Calculated properties

Calculations on CoRuAg [I4mm] with WC yield a magnetization M of 0.3 μB/atom.

With r2SCAN, we obtain for MgCo2Al3 [P4/mmm, no. 123] (keeping the MgRu2Al3 lattice) a magnetization M of 0.2 μB/atom.

With r2SCAN, we obtain for CuCrO2 [Cmcm, no. 63] (-1.5% axial strain in the [100] direction) a magnetization M of 0.0 μB/atom.

With HSE06, we obtain for La2FeZnO6 [R-3] a magnetization M of 0.2 μB/atom.

Calculations on WV3S8 [P-6m2, no. 187] with r2SCAN+D3(BJ) yield a magnetization M of 0.2 μB/atom.

Calculations on MnPbO3 [R-3, no. 148] with PBEsol+SOC yield a magnetization M of 0.0 μB/atom.

Calculations on Mn4Pd3Fe [P4/mmm, no. 123] with HSE06 yield a magnetization M of 2.7 μB/atom.

Calculations on CoAlGe [P4/nmm, no. 129] with r2SCAN yield a magnetization M of 0.2 μB/atom.

Calculations on TiAu2 [I4/mmm, no. 139] with r2SCAN yield a magnetization M of 0.2 μB/atom.

Calculations on CoIrF6 [R-3, no. 148] (3 GPa) with HSE06 yield a magnetization M of 0.5 μB/atom.

Calculations on FeTaTeSe2 [Pm] with r2SCAN+D3(BJ) (remark: not the ground state) yield a magnetization M of 0.6 μB/atom.

Calculations on Cs2MoOBr5 [I4mm] with PBEsol+U yield a magnetization M of 0.1 μB/atom.

Calculations on Co3N [P6322] (+0.75% uniaxial strain along [0001]) with rMGGAC yield a magnetization M of 1.0 μB/atom.

Calculations on MnRhPtSn [F-43m, no. 216] with AM05 yield a magnetization M of 1.1 μB/atom.

With LDA, we obtain for Fe4PtNi [Cmmm, no. 65] a magnetization M of 1.7 μB/atom.

With HISS, we obtain for GdSc4 [I4/mmm] a magnetization M of 0.6 μB/atom.